Simulation summary

PBEsol gives BaSrCd4In2Ga2 (Amm2) an incompressibility of 48 GPa.

PET-OMat-S (machine-learned potential) gives Cu2CoSiS4 (Pc, #7) (remark: not the ground state) an incompressibility of 77 GPa.

PET-MAD-S 1.6 (machine-learned potential) predicts that Cd4SSeTe2 (P-42m, #111) has an incompressibility of 44 GPa.

PET-MAD-S 1.6 (machine-learned potential) gives Zr4SiGe7 (Cm) an incompressibility of 105 GPa.

LDA gives KCuS (P-6m2, #187) an incompressibility of 55 GPa.

WC predicts that Rb2KTeH (P4/mmm, #123) has an incompressibility of 15 GPa.

SG4 predicts that Si6C3Sn2Ge (Fmm2, #42) has an incompressibility of 107 GPa.

PET-OMAD-S (machine-learned potential) gives NaGaSnO4 (I-4, #82) an incompressibility of 39 GPa.

PET-OMat-S (machine-learned potential) gives CaFeRuGe2 (I-4m2, #119) an incompressibility of 94 GPa.

MACE-MPA-0 (machine-learned potential) gives LaGa3Al (I4mm, #107) an incompressibility of 62 GPa.

PET-OMat-S (machine-learned potential) predicts that La6Tl4AlGa (C2/m, #12) has an incompressibility of 47 GPa.

MACE-MPA-0 (machine-learned potential) predicts that Sr3Ti2HfO9 (P-3m1, #164) has an incompressibility of 167 GPa.

PET-OMAD-S (machine-learned potential) gives Cd2PbS2Se (P1, #1) an incompressibility of 31 GPa.

HISS gives Sr2NiAuP2 (P-6m2, #187) an incompressibility of 78 GPa.

MACE-MPA-0 (machine-learned potential) gives CdLaCuGa2 (I-4m2, #119) an incompressibility of 68 GPa.

HSEsol predicts that CsRb3Se2 (P-4m2, #115) has an incompressibility of 16 GPa.

PBEsol gives Mg6Zn2N (Fm-3m, #225) an incompressibility of 56 GPa.

HSE06 predicts that MgPd2Ga (P4/mmm) has an incompressibility of 127 GPa.

Stillinger-Weber (force field) gives Zn3CdHg2Se4Te2 (Cm, #8) an incompressibility of 59 GPa.

PET-OMat-S (machine-learned potential) gives Cu2GaAlSeS3 (P1, #1) an incompressibility of 74 GPa.

PBEsol gives ScAl4Sb3P2 (P1, #1) an incompressibility of 60 GPa.

MACE-MPA-0 (machine-learned potential) predicts that LiCuZnSnS2Se2 (P1, #1) has an incompressibility of 45 GPa.

PET-OMAD-S (machine-learned potential) gives Sn6SeTe5 (C2/m, #12) an incompressibility of 47 GPa.

PBEsol gives Na2In2S3Te (C2, #5) an incompressibility of 25 GPa.